Simulation summary

DD-RSH-CAM with spin-orbit coupling predicts that sodium copper aluminum telluride (NaCuAl2Te4) in C2 has a computed DD-RSH-CAM E_g(min. direct) − E_g(fundamental) of 0.00 eV.
r2SCAN gives the (10-11) surface of Tc2Os3C in P-3m1 a surface energy σ of 3.60 J/m^2.
r2SCAN gives intermetallic MnNiZn in Cmcm an elastic shear modulus of 41 GPa and a Young's modulus E of 113 GPa.
r2SCAN+U predicts that cesium cobalt manganese oxide (CsCoMn2O6) in P-31m has a computed direct band gap of 2.68 eV.